According to DFT (PBEsol), a two-dimensional crystal of ordered InTe₀.₂₅Se₀.₂₅S₀.₅ has a hole conductivity effective mass (directional harmonic mean) of 0.295 m0. According to WC, CsPbClI₂ [Pmmm] (4 GPa) has a hole conductivity effective mass (directional harmonic mean) of 0.297 m0. At the DFT (PBE) level, ordered MgS₀.₅Se₀.₅ [R3̄m] (biaxial ε_∥ = +2.4%, (112̄0) plane) shows a hole conductivity effective mass (directional harmonic mean) of 0.397 m0. According to DFT (PBEsol), K₂LiVS₄ [Fddd] has a hole conductivity effective mass (directional harmonic mean) of 1.853 m0. At the rSCAN level, SrAl2TiO6 [R32] shows a hole conductivity effective mass (directional harmonic mean) of 1.337 m0. According to DFT-LDA, Ba₂YInSe₅ [Cmc2₁] (biaxial ε_∥ = -0.5%, (001) plane) has a hole conductivity effective mass (directional harmonic mean) of 0.441 m0. At the DFT-LDA level, HfSi₂C₃ [P3m1] shows a hole conductivity effective mass (directional harmonic mean) of 0.271 m0. According to vdW-DF-cx, GaBNAs [P6̄m2] has a hole conductivity effective mass (directional harmonic mean) of 0.206 m0. At the DFT (PBEsol) level, alpha-lithium metaborate (biaxial ε_∥ = -1%, (001) plane) (remark: doubtful) shows a hole conductivity effective mass (directional harmonic mean) of 2.053 m0. According to DFT (PBE), Ge4SSeTe2 [P2/m] (remark: doubtful: the gap is so narrow that the bands may be inverted) has a hole conductivity effective mass (directional harmonic mean) of 0.037 m0. According to r²SCAN+rVV10, Sr₂Bi₂Se₅ [P3̄m1] has a hole conductivity effective mass (directional harmonic mean) of 0.454 m0. At the DFT (PBE) level, Pb2ZrTiO6 [P4/mmm] shows a hole conductivity effective mass (directional harmonic mean) of 0.439 m0. According to DFT (PBEsol), ordered Sn₀.₂₅Ge₀.₇₅Te [Cm] (+2.4% (001) biaxial strain, out-of-plane dimension fixed) (remark: doubtful) has a hole conductivity effective mass (directional harmonic mean) of 0.117 m0 and an energy difference ΔE with respect to the unstrained lattice of 8.452 meV atom⁻¹. According to PBE+D3(BJ), KAgSnF₆ [F4̄3m] (remark: doubtful) has a hole conductivity effective mass (directional harmonic mean) of 2.298 m0. According to DFT (PBE), cubic barium titanate (6 GPa) (remark: doubtful: the differences between the cells may be largely numerical noise or rounding) has a hole conductivity effective mass (directional harmonic mean) of 1.121 m0. At the DFT (PBEsol) level, ordered In₀.₄Ga₀.₂Al₀.₄P [Cm] (biaxial ε_∥ = +0.75%, (100) plane) shows a hole conductivity effective mass (directional harmonic mean) of 0.250 m0, an energy difference ΔE with respect to the unstrained lattice of 1.122 meV atom⁻¹ and an average in-plane stress (tensile positive) of 1.111 GPa. According to DFT-LDA, MgZn3O4 [Pm] has a hole conductivity effective mass (directional harmonic mean) of 0.607 m0. According to DFT (PBE), Na₂Nb₂O₃Se₃ [R3] has a hole conductivity effective mass (directional harmonic mean) of 0.634 m0. At the DFT (PBE) level, ReO3-type tungsten trioxide (remark: doubtful) shows a hole conductivity effective mass (directional harmonic mean) of 1.721 m0. According to BLYP, KLaHf2Se6 [P4/mmm] (remark: doubtful: the gap is so narrow that the bands may be inverted) has a hole conductivity effective mass (directional harmonic mean) of 0.627 m0. According to GLLB-SC, ordered Mg₀.₅Zn₀.₅S₀.₅Se₀.₅ [Pmm2] (uniaxial [001] strain of +2%) has a hole conductivity effective mass (directional harmonic mean) of 0.504 m0. At the DFT (PBEsol) level, PbSbAsO₆ [P3̄1c] (biaxial ε_∥ = -1.2%, (0001) plane) shows a hole conductivity effective mass (directional harmonic mean) of 0.629 m0, an energy difference ΔE with respect to the unstrained lattice of 3.879 meV atom⁻¹ and an average in-plane stress (tensile positive) of -3.645 GPa. At the GLLB-SC level, LiC [Immm] (biaxial ε_∥ = +3%, (010) plane) (remark: doubtful: the differences between the cells may be largely numerical noise or rounding) shows a hole conductivity effective mass (directional harmonic mean) of 2.024 m0. At the DFT (PBEsol) level, tantalum pentoxide [Pmmn] (biaxial ε_∥ = -1%, (010) plane) shows a hole conductivity effective mass (directional harmonic mean) of 2.096 m0.